DFT results

r2SCAN gives In_Ge in orthorhombic GeMgN2 (1/8 substitution) a total spin moment m_s of the cell of 0.948 μB and a largest local magnetic moment (spin contribution) of 0.203 μB.

PBEsol gives Pb_Bi in rhombohedral BiNaO6Zr2 (R3) (1/4 substitution) a total spin moment m_s of the cell of 1 μB and a largest local magnetic moment (spin contribution) of 0.166 μB.

DSH predicts that Ni substituting for W in 2H-WSe2 (P63/mmc) (1 in 18) has a total spin moment m_s of the cell of 2 μB and a largest local magnetic moment (spin contribution) of 1.591 μB.

DD-r2SCANH gives H_i^{0} in monoclinic AuCsPRb (P21/m) (supercell size: 32 atoms) (remark: doubtful) a total spin moment m_s of the cell of 1 μB.

HSE12s gives Mn_Fe^{0} in cubic Fe4MnO8Zn (F-43m) (supercell size: 28 atoms) a total spin moment m_s of the cell of 21 μB and a largest local magnetic moment (spin contribution) of 4.142 μB.

r2SCAN+D4 predicts that Ba_La^{0} in rhombohedral BaLaNO (R3m) (supercell size: 28 atoms) has a total spin moment m_s of the cell of 1 μB and a largest local magnetic moment (spin contribution) of 0.172 μB.

PBEsol gives As_Se (next to 4 Zn) in rhombohedral Cd2SSe3Zn2 (R3m) (1/12 substitution) (remark: doubtful: the moment doesn't fit the electron count, so bands are partly filled on this k-mesh) a total spin moment m_s of the cell of 0.549 μB and a largest local magnetic moment (spin contribution) of 0.098 μB.

PBEsol predicts that Ni_Co in monoclinic AgCoF4 (P2/m) (1/4 substitution) has a total spin moment m_s of the cell of 3 μB and a largest local magnetic moment (spin contribution) of 2.910 μB.